DFT results

Calculations on h-BN-like AlN with 33.3% Y substitution on the cation sublattice, layers constrained to be planar (clamped to the wurtzite phase's (0001) plane at +1% biaxial strain, one quasi-random Al32Y16N48 cell) with r²SCAN+rVV10 yield a Bader charge of Al (average) of 2.49 e, a Bader charge of Y (average) of 1.95 e and a Bader charge of N (average) of -2.31 e.

With r²SCAN+rVV10, we obtain for Al-doped polar orthorhombic HfO2 (Pca2₁) with Al on 12.5% of cation sites and charge-compensating vacancies on 3.12% of O sites (clamped to the polar phase's (001) plane at 0% biaxial strain, in its own lowest orientation, one quasi-random Hf28Al4O62 cell) a Bader charge of Al (average) of 2.59 e, a Bader charge of Hf (average) of 2.72 e and a Bader charge of O (average) of -1.40 e.

With r²SCAN+rVV10, we obtain for Be-doped rocksalt AlN with 18.8% cation substitution and charge-compensating vacancies on 6.25% of the nitrogen sites (stress-free, one quasi-random Al39Be9N45 cell) a Bader charge of Al (average) of 2.53 e, a Bader charge of Be (average) of 1.74 e and a Bader charge of N (average) of -2.54 e.

Calculations on Fe-substituted wurtzite AlN (8.33% cation-site substitution) (stress-free, one quasi-random Al44Fe4N48 cell) with r²SCAN+rVV10 yield a Bader charge of Al (average) of 2.50 e, a Bader charge of Fe (average) of 1.53 e and a Bader charge of N (average) of -2.42 e.

Calculations on layered hexagonal (held flat) AlN with Ga on 8.33% of the cation sites and Gd on 8.33% of the cation sites (stress-free, one quasi-random Al40Ga4Gd4N48 cell) with r²SCAN+rVV10 yield a Bader charge of Al (average) of 2.52 e, a Bader charge of Ga (average) of 1.70 e, a Bader charge of Gd (average) of 1.85 e and a Bader charge of N (average) of -2.39 e.

Calculations on sphalerite-structure Al0.67Sc0.33N:(Mg,Si) with 4.17 at.% Mg and 4.17 at.% Si relative to all cations (stress-free, one quasi-random Al28Sc16Si2Mg2N48 cell) with r²SCAN+rVV10 yield a Bader charge of Al (average) of 2.48 e, a Bader charge of Sc (average) of 1.86 e, a Bader charge of Mg (average) of 1.69 e, a Bader charge of Si (average) of 3.12 e and a Bader charge of N (average) of -2.27 e.

Calculations on cubic rocksalt (B1) Al0.75Sc0.25N with magnesium and silicon substituting 8.33% and 8.33% of the cations, respectively (stress-free, one quasi-random Al28Sc12Si4Mg4N48 cell) with r²SCAN+rVV10 yield a Bader charge of Al (average) of 2.53 e, a Bader charge of Sc (average) of 1.89 e, a Bader charge of Mg (average) of 1.71 e, a Bader charge of Si (average) of 3.08 e and a Bader charge of N (average) of -2.35 e.

With r²SCAN+rVV10, we obtain for AlN:Zn,Hf (8.33 and 8.33 cat%, respectively), layered hexagonal structure with the layers fixed flat (clamped to the wurtzite phase's (0001) plane at +1% biaxial strain, one quasi-random Al40Zn4Hf4N48 cell) a Bader charge of Al (average) of 2.52 e, a Bader charge of Zn (average) of 1.13 e, a Bader charge of Hf (average) of 2.33 e and a Bader charge of N (average) of -2.39 e.

With r²SCAN+rVV10, we obtain for cubic rocksalt (B1) AlN with indium and lutetium substituting 8.33% and 8.33% of the cations, respectively (stress-free, one quasi-random Al40In4Lu4N48 cell) a Bader charge of Al (average) of 2.53 e, a Bader charge of Lu (average) of 1.95 e, a Bader charge of In (average) of 1.71 e and a Bader charge of N (average) of -2.41 e.

Calculations on AlN:Ca,Ge (4.17 and 4.17 cat%, respectively), layered hexagonal structure with the layers fixed flat (stress-free, one quasi-random Al44Ca2Ge2N48 cell) with r²SCAN+rVV10 yield a Bader charge of Al (average) of 2.52 e, a Bader charge of Ca (average) of 1.38 e, a Bader charge of Ge (average) of 2.12 e and a Bader charge of N (average) of -2.46 e.

Calculations on antipolar orthorhombic (Pbca) Hf0.5Zr0.5O2 with Al on 12.5% of the cation sites and compensating vacancies on 3.12% of the O sites (clamped to the polar phase's (111) plane at +2% biaxial strain, in its own lowest orientation, one quasi-random Hf14Zr14Al4O62 cell) with r²SCAN+rVV10 yield a Bader charge of Al (average) of 2.59 e, a Bader charge of Hf (average) of 2.72 e, a Bader charge of Zr (average) of 2.69 e and a Bader charge of O (average) of -1.39 e.

With r²SCAN+rVV10, we obtain for sphalerite-structure AlN:(Mg,Mo) with 37.5 at.% Mg and 12.5 at.% Mo relative to all cations (stress-free, one quasi-random Al24Mg18Mo6N48 cell) a Bader charge of Al (average) of 2.48 e, a Bader charge of Mg (average) of 1.69 e, a Bader charge of Mo (average) of 2.22 e and a Bader charge of N (average) of -2.15 e.

Calculations on zinc blende AlN with Si on 4.17% of the cation sites and C on 4.17% of the anion sites (stress-free, one quasi-random Al46Si2C2N46 cell) with r²SCAN+rVV10 yield a Bader charge of Al (average) of 2.49 e, a Bader charge of Si (average) of 3.07 e, a Bader charge of N (average) of -2.49 e and a Bader charge of C (average) of -3.03 e.